Relaxed structures from a DFT study of N on Si's site at the C core of the 90° Shockley partial in SiC (F-43m)

They can include metastable forms and reference structures, such as a clean host or a free molecule. Learned potentials proposed many of the starting structures, and made any amorphous part.

The defect in the dipole's cell (C288NSi287, charge +1), relaxed in r2SCAN:
576
Lattice="15.0888 -15.1411 0.0158 16.9147 15.1411 -0.0209 0 0 12.3218" pbc="T T T"
C 8.442 -7.89 0.012
Si 15.61 -7.254 0.005
C 15.65 -5.362 0.006
C 20.927 -5.379 0.005
Si 22.696 -4.789 0.02
Si 6.601 -4.698 0.009
Si 17.438 -4.732 0.004
C 22.747 -2.9 0.015
C 27.831 -2.899 0.02
C 6.525 -2.807 0.005
C 12.201 -2.823 0.001
C 17.556 -2.84 0.005
Si 2.873 -2.197 0.011
Si 14.04 -2.196 0.004
C 2.612 -0.31 0.032
C 14.309 -0.312 0.007
Si 0.807 0.321 0.005
Si 16.109 0.326 -0.003
Si 6.051 0.359 0.016
C 16.282 2.214 0
Si 23.519 2.746 0.016
Si 18.078 2.846 -0.006
Si 12.823 2.902 0.001
C 18.153 4.734 0
C 23.549 4.668 0.019
C 12.865 4.769 0.007
Si 25.349 5.323 -0.006
Si 14.627 5.382 0.004
Si 19.947 5.355 0.001
C 9.338 7.247 -0.001
C 14.633 7.259 0.008
C 19.966 7.251 0.001
Si 11.099 7.862 0.023
Si 16.398 7.89 0
Si 21.756 7.884 0.003
C 16.36 9.777 -0.002
C 21.731 9.785 -0.006
Si 12.821 10.368 0.013
Si 18.125 10.409 -0.007
C 18.027 12.298 -0.014
Si 14.463 12.911 -0.012
Si 10.918 0.502 0.139
C 11.073 9.733 0.056
Si 24.487 -2.281 0.181
C 24.946 -0.36 0.648
Si 8.816 0.504 1.166
C 26.506 -0.441 1.324
C 9.412 -2.735 1.448
C 13.048 -12.935 1.542
Si 14.814 -12.296 1.548
C 14.737 -10.406 1.546
C 20.03 -10.367 1.53
Si 11.126 -9.821 1.545
Si 16.507 -9.771 1.546
C 11.124 -7.9 1.543
C 16.494 -7.882 1.545
C 21.775 -7.88 1.538
Si 12.928 -7.259 1.545
Si 18.265 -7.249 1.544
C 12.968 -5.356 1.546
C 18.303 -5.36 1.544
C 7.551 -5.304 1.544
Si 9.369 -4.664 1.506
Si 14.775 -4.73 1.546
Si 20.081 -4.746 1.546
C 14.889 -2.835 1.548
C 20.19 -2.841 1.541
Si 11.342 -2.151 1.526
Si 16.708 -2.203 1.541
C 16.969 -0.316 1.532
C 22.452 -0.259 1.47
Si 18.799 0.316 1.503
N 23.957 0.316 1.542
Si 30.164 0.312 1.513
C 3.259 2.227 1.532
C 13.649 2.223 1.542
C 18.967 2.2 1.529
C 8.449 2.318 1.466
Si 26.272 2.671 1.524
Si 20.791 2.804 1.527
Si 4.982 2.902 1.516
Si 10.2 2.948 1.525
Si 15.424 2.854 1.541
C 26.222 4.626 1.527
C 15.494 4.74 1.543
C 20.847 4.702 1.541
C 10.218 4.798 1.539
Si 6.696 5.401 1.508
Si 11.986 5.386 1.545
Si 17.272 5.371 1.54
C 22.669 7.238 1.544
C 17.288 7.26 1.54
Si 13.744 7.878 1.548
Si 19.069 7.891 1.538
C 19.039 9.786 1.535
Si 15.459 10.398 1.538
Si 20.82 10.428 1.533
C 15.364 12.283 1.526
Si 17.105 12.931 1.524
C 16.878 14.822 1.518
Si 23.544 -7.292 1.551
Si 7.545 -7.239 1.554
C 23.538 -5.438 1.56
Si 25.279 -4.814 1.629
C 3.823 -2.816 1.554
Si 21.988 -2.254 1.553
Si 26.936 -2.291 1.556
Si 5.61 -2.147 1.567
C 5.335 -0.259 1.613
C 11.763 -0.298 1.59
Si 3.479 0.342 1.563
Si 13.507 0.331 1.56
C 24.289 1.916 1.58
Si 22.656 5.313 1.557
C 11.984 7.252 1.558
C 13.708 9.757 1.552
C 25.233 -2.95 1.719
C 9.095 -0.278 2.893
Si 8.603 -2.106 3.02
C 19.642 -0.335 3.047
C 29.26 -0.334 3.011
Si 21.454 0.285 2.988
Si 27.377 0.264 2.968
Si 7.578 2.946 3.014
C 7.579 4.802 3.042
C 15.712 -12.927 3.087
Si 17.464 -12.288 3.091
C 12.046 -10.428 3.084
C 17.393 -10.403 3.086
Si 13.833 -9.784 3.084
Si 19.149 -9.763 3.08
C 8.44 -7.903 3.088
C 13.823 -7.889 3.084
C 19.131 -7.889 3.083
Si 15.608 -7.257 3.084
Si 20.894 -7.278 3.081
Si 10.235 -7.239 3.08
C 15.65 -5.365 3.083
C 20.903 -5.416 3.088
C 10.258 -5.309 3.068
Si 22.666 -4.852 3.093
Si 12.082 -4.706 3.085
Si 17.436 -4.735 3.083
Si 6.653 -4.642 3.09
C 22.674 -3.02 3.096
C 27.83 -2.886 3.098
C 12.17 -2.806 3.095
C 17.552 -2.843 3.078
C 6.647 -2.673 3.09
Si 2.865 -2.2 3.087
Si 14.031 -2.19 3.09
Si 19.345 -2.224 3.074
C 2.62 -0.309 3.086
C 14.309 -0.306 3.111
Si 0.819 0.322 3.069
Si 10.868 0.347 3.091
Si 16.118 0.327 3.085
C 21.661 2.144 3.11
C 11.016 2.239 3.06
C 16.288 2.214 3.077
C 27.234 2.155 3.056
C 5.822 2.35 3.068
Si 18.085 2.845 3.072
Si 29.032 2.816 3.055
Si 12.789 2.858 3.076
C 23.557 4.619 3.096
C 12.844 4.74 3.084
C 18.158 4.736 3.076
Si 25.349 5.304 3.074
Si 9.341 5.401 3.074
Si 14.615 5.367 3.082
Si 19.954 5.358 3.079
C 14.625 7.249 3.085
C 9.335 7.257 3.083
C 19.976 7.261 3.076
Si 11.102 7.856 3.102
Si 16.393 7.885 3.08
Si 21.772 7.898 3.078
C 11.08 9.716 3.129
C 16.356 9.772 3.077
C 21.763 9.822 3.072
Si 12.819 10.369 3.093
Si 18.122 10.407 3.072
C 18.022 12.295 3.064
Si 14.456 12.92 3.055
Si 6.014 0.499 3.215
Si 23.523 2.67 3.152
Si 24.338 -2.329 3.289
C 23.733 -0.662 4.128
Si 8.107 0.509 4.25
C 22.33 -0.54 4.496
C 8.438 2.32 4.549
C 13.032 -12.94 4.618
Si 14.806 -12.302 4.625
C 14.731 -10.412 4.626
C 20.028 -10.365 4.63
Si 11.148 -9.784 4.625
Si 16.502 -9.777 4.626
C 11.139 -7.878 4.619
C 16.486 -7.89 4.625
C 21.775 -7.881 4.622
Si 12.935 -7.25 4.623
Si 18.255 -7.261 4.623
Si 23.543 -7.285 4.639
Si 7.545 -7.242 4.629
C 12.974 -5.353 4.62
C 18.283 -5.381 4.626
C 23.539 -5.427 4.648
C 7.55 -5.309 4.628
Si 20.052 -4.782 4.627
Si 9.366 -4.667 4.62
Si 14.778 -4.73 4.623
C 20.12 -2.905 4.627
C 3.806 -2.835 4.621
C 14.894 -2.839 4.622
C 9.405 -2.738 4.617
Si 21.878 -2.382 4.62
Si 26.956 -2.27 4.639
Si 11.299 -2.154 4.65
Si 16.708 -2.204 4.619
Si 5.575 -2.148 4.626
C 26.714 -0.383 4.558
C 16.968 -0.318 4.612
Si 3.417 0.333 4.645
Si 13.443 0.342 4.646
Si 18.774 0.319 4.595
Si 30.148 0.309 4.569
C 3.252 2.227 4.621
C 13.637 2.224 4.62
C 18.951 2.205 4.614
Si 15.422 2.85 4.616
Si 20.766 2.821 4.624
Si 26.34 2.803 4.623
Si 4.977 2.907 4.619
Si 10.193 2.902 4.598
C 15.491 4.737 4.621
C 20.84 4.714 4.62
C 26.275 4.701 4.614
C 10.214 4.769 4.609
Si 22.652 5.314 4.628
Si 6.697 5.397 4.594
Si 11.98 5.375 4.626
Si 17.271 5.367 4.618
C 11.981 7.244 4.638
C 22.668 7.238 4.616
C 17.287 7.257 4.619
Si 13.743 7.872 4.627
Si 19.067 7.887 4.616
C 13.708 9.749 4.627
C 19.034 9.779 4.611
Si 15.458 10.398 4.615
Si 20.814 10.418 4.61
C 15.362 12.288 4.601
Si 17.106 12.931 4.6
C 16.882 14.823 4.582
Si 25.293 -4.824 4.688
C 5.162 -0.285 4.681
C 11.582 -0.269 4.694
C 24.552 2.11 4.716
C 25.273 -2.966 4.75
Si 25.012 0.275 5.044
C 7.827 -0.286 5.961
C 10.274 -5.33 6.148
Si 8.321 -2.14 6.092
C 19.629 -0.338 6.113
C 29.359 -0.34 6.126
Si 16.106 0.324 6.148
Si 21.471 0.275 6.093
Si 27.573 0.259 6.091
C 21.679 2.161 6.139
C 5.873 2.254 6.144
Si 7.587 2.932 6.102
C 7.577 4.789 6.128
Si 9.342 5.386 6.149
C 18.026 12.298 6.145
Si 14.469 12.907 6.145
C 15.705 -12.929 6.168
Si 17.456 -12.288 6.171
C 12.051 -10.417 6.167
C 17.392 -10.4 6.167
Si 13.836 -9.78 6.168
Si 19.146 -9.747 6.163
C 8.443 -7.886 6.172
C 13.822 -7.885 6.166
C 19.134 -7.872 6.164
Si 15.607 -7.256 6.166
Si 20.903 -7.261 6.164
Si 10.242 -7.242 6.161
C 15.644 -5.364 6.166
C 20.924 -5.385 6.17
Si 22.696 -4.796 6.191
Si 6.602 -4.698 6.167
Si 12.093 -4.715 6.161
Si 17.43 -4.737 6.166
C 22.747 -2.907 6.193
C 27.841 -2.914 6.173
C 6.525 -2.807 6.164
C 12.2 -2.823 6.16
C 17.538 -2.845 6.164
Si 2.872 -2.198 6.17
Si 14.039 -2.196 6.162
Si 19.329 -2.224 6.162
C 2.611 -0.311 6.192
C 14.307 -0.312 6.161
Si 0.807 0.32 6.164
Si 6.05 0.359 6.177
C 16.28 2.212 6.157
C 27.26 2.153 6.158
C 11.072 2.348 6.153
Si 18.076 2.845 6.154
Si 23.533 2.753 6.213
Si 29.042 2.829 6.15
Si 12.823 2.902 6.161
C 18.153 4.734 6.158
C 23.549 4.672 6.175
C 12.864 4.769 6.167
Si 25.352 5.329 6.158
Si 14.626 5.381 6.163
Si 19.948 5.357 6.16
C 9.337 7.243 6.16
C 14.632 7.26 6.167
C 19.966 7.252 6.158
Si 11.099 7.855 6.182
Si 16.397 7.89 6.16
Si 21.757 7.88 6.157
C 11.076 9.721 6.212
C 16.358 9.777 6.157
C 21.732 9.782 6.15
Si 12.824 10.357 6.169
Si 18.124 10.409 6.152
Si 24.521 -2.317 6.344
Si 10.919 0.501 6.299
C 25.089 -0.491 6.821
Si 8.817 0.503 7.327
C 26.604 -0.494 7.498
C 9.414 -2.733 7.608
C 8.449 2.317 7.627
C 13.048 -12.936 7.704
Si 14.813 -12.296 7.709
C 14.736 -10.408 7.707
C 20.029 -10.369 7.691
Si 11.132 -9.802 7.708
Si 16.505 -9.773 7.707
C 11.131 -7.887 7.704
C 16.49 -7.886 7.706
C 21.774 -7.883 7.7
Si 12.931 -7.253 7.707
Si 18.26 -7.254 7.705
Si 23.544 -7.296 7.714
Si 7.546 -7.23 7.713
C 12.968 -5.352 7.707
C 18.291 -5.37 7.705
C 23.541 -5.446 7.725
C 7.552 -5.299 7.704
Si 20.063 -4.758 7.709
Si 9.37 -4.661 7.667
Si 14.772 -4.73 7.707
C 20.147 -2.87 7.704
C 3.823 -2.817 7.714
C 14.882 -2.836 7.709
Si 21.919 -2.277 7.719
Si 26.969 -2.331 7.726
Si 11.344 -2.15 7.687
Si 16.695 -2.204 7.703
Si 5.61 -2.147 7.727
C 22.175 -0.384 7.655
C 16.94 -0.317 7.69
Si 3.478 0.341 7.724
Si 13.51 0.33 7.72
Si 18.753 0.314 7.668
Si 30.171 0.311 7.675
C 3.259 2.226 7.693
C 13.649 2.222 7.702
C 18.958 2.201 7.689
Si 26.27 2.732 7.706
Si 20.785 2.815 7.695
Si 4.981 2.901 7.677
Si 10.2 2.947 7.686
Si 15.424 2.852 7.701
C 15.494 4.739 7.703
C 20.844 4.714 7.699
C 26.243 4.666 7.693
C 10.218 4.797 7.7
Si 22.652 5.332 7.716
Si 6.695 5.399 7.669
Si 11.986 5.385 7.707
Si 17.272 5.37 7.7
C 11.984 7.25 7.721
C 17.288 7.261 7.7
C 22.668 7.25 7.701
Si 13.744 7.876 7.71
Si 19.069 7.893 7.697
C 13.708 9.753 7.713
C 19.038 9.787 7.694
Si 15.459 10.396 7.699
Si 20.821 10.427 7.692
C 15.366 12.282 7.688
Si 17.107 12.93 7.685
C 16.882 14.821 7.68
Si 25.288 -4.837 7.792
C 5.334 -0.26 7.773
C 11.765 -0.298 7.75
C 24.379 2.113 7.8
C 25.262 -2.992 7.885
Si 23.918 0.243 8.041
C 9.097 -0.277 9.055
Si 27.405 0.266 9.134
C 15.712 -12.928 9.248
C 12.05 -10.422 9.245
C 17.394 -10.404 9.247
Si 13.835 -9.782 9.246
Si 19.149 -9.763 9.242
C 13.824 -7.887 9.245
C 19.131 -7.889 9.244
Si 15.608 -7.257 9.245
Si 20.894 -7.276 9.242
Si 10.238 -7.229 9.241
C 15.647 -5.366 9.245
C 20.903 -5.415 9.247
C 10.259 -5.302 9.23
Si 12.084 -4.703 9.247
Si 17.431 -4.736 9.245
C 17.537 -2.847 9.243
Si 2.865 -2.2 9.249
Si 19.323 -2.223 9.24
Si 8.605 -2.105 9.181
C 2.62 -0.309 9.249
C 19.553 -0.334 9.22
C 29.273 -0.336 9.178
Si 0.819 0.322 9.233
Si 21.339 0.275 9.18
C 11.016 2.239 9.221
C 16.286 2.213 9.24
C 27.242 2.165 9.219
C 5.822 2.35 9.229
Si 18.082 2.844 9.234
Si 29.034 2.821 9.217
Si 7.578 2.945 9.175
Si 12.79 2.857 9.238
C 12.845 4.74 9.246
C 18.158 4.737 9.238
C 7.579 4.801 9.204
Si 25.353 5.334 9.238
Si 9.341 5.399 9.236
Si 14.616 5.366 9.244
Si 19.952 5.365 9.238
C 14.625 7.249 9.248
C 9.336 7.255 9.246
C 19.975 7.267 9.237
Si 16.393 7.884 9.242
Si 21.771 7.905 9.24
C 16.356 9.772 9.239
C 21.763 9.826 9.233
Si 18.122 10.406 9.234
C 18.022 12.295 9.226
Si 14.463 12.917 9.222
Si 17.464 -12.288 9.252
C 8.443 -7.883 9.251
Si 22.667 -4.845 9.255
Si 6.654 -4.638 9.251
C 22.677 -3.015 9.253
C 27.844 -2.901 9.273
C 12.17 -2.804 9.258
C 6.647 -2.671 9.251
Si 14.029 -2.19 9.254
C 14.307 -0.306 9.276
Si 10.87 0.347 9.253
Si 16.114 0.325 9.253
C 21.656 2.162 9.25
Si 23.526 2.774 9.321
C 23.544 4.688 9.276
Si 11.103 7.854 9.268
C 11.084 9.711 9.301
Si 12.824 10.361 9.262
Si 24.355 -2.338 9.43
Si 6.014 0.498 9.375
C 23.84 -0.503 9.882
Si 8.108 0.509 10.411
C 22.319 -0.495 10.558
C 26.715 -0.376 10.718
Si 30.145 0.309 10.738
C 8.438 2.32 10.71
C 16.881 14.824 10.748
C 13.037 -12.939 10.78
Si 14.809 -12.301 10.787
C 14.733 -10.41 10.787
C 20.029 -10.364 10.791
Si 11.151 -9.778 10.784
Si 16.504 -9.775 10.787
C 11.141 -7.873 10.78
C 16.488 -7.888 10.786
C 21.777 -7.878 10.783
Si 18.258 -7.256 10.783
Si 23.545 -7.282 10.8
Si 7.545 -7.234 10.793
Si 12.937 -7.247 10.784
C 12.975 -5.351 10.782
C 18.288 -5.375 10.785
C 23.543 -5.423 10.808
C 7.551 -5.304 10.791
Si 20.059 -4.768 10.783
Si 9.367 -4.664 10.782
Si 14.779 -4.729 10.786
C 20.138 -2.89 10.781
C 3.806 -2.834 10.783
C 14.894 -2.839 10.787
C 9.406 -2.736 10.78
Si 21.902 -2.324 10.768
Si 26.956 -2.264 10.799
Si 11.3 -2.153 10.813
Si 16.708 -2.203 10.786
Si 5.575 -2.147 10.788
C 5.162 -0.285 10.842
C 16.963 -0.317 10.791
Si 3.417 0.333 10.807
Si 13.444 0.342 10.812
Si 18.767 0.319 10.774
C 3.252 2.227 10.782
C 13.638 2.224 10.783
C 18.949 2.207 10.778
Si 15.422 2.849 10.78
Si 20.764 2.83 10.769
Si 26.341 2.818 10.782
Si 4.978 2.907 10.78
Si 10.194 2.902 10.759
C 15.492 4.737 10.783
C 20.836 4.724 10.781
C 26.279 4.714 10.773
C 10.214 4.769 10.771
Si 22.644 5.341 10.799
Si 6.698 5.399 10.755
Si 11.981 5.375 10.789
Si 17.272 5.368 10.78
C 11.983 7.244 10.804
C 17.287 7.257 10.781
C 22.665 7.255 10.786
Si 13.744 7.872 10.792
Si 19.068 7.887 10.779
C 13.71 9.749 10.796
C 19.035 9.779 10.774
Si 15.459 10.398 10.78
Si 20.815 10.419 10.773
C 15.363 12.289 10.768
Si 17.106 12.931 10.765
Si 25.294 -4.809 10.856
C 25.266 -2.941 10.92
C 11.583 -0.268 10.857
C 24.552 2.157 10.866
Si 24.978 0.294 11.083
C 7.827 -0.285 12.122
Si 21.579 0.285 12.192
C 15.707 -12.927 12.33
Si 17.458 -12.286 12.332
C 12.052 -10.418 12.326
C 17.394 -10.398 12.328
Si 13.837 -9.778 12.329
Si 19.147 -9.744 12.323
C 13.824 -7.883 12.326
C 19.137 -7.869 12.324
Si 20.905 -7.256 12.323
Si 10.241 -7.244 12.322
C 10.274 -5.332 12.31
Si 12.093 -4.716 12.322
Si 19.356 -2.217 12.317
Si 8.321 -2.139 12.254
C 19.694 -0.334 12.284
C 29.338 -0.338 12.295
Si 27.542 0.269 12.25
C 21.682 2.171 12.279
C 27.269 2.157 12.307
C 5.874 2.255 12.305
C 11.072 2.348 12.315
Si 29.047 2.83 12.308
Si 7.588 2.933 12.263
C 7.578 4.791 12.289
Si 9.343 5.389 12.309
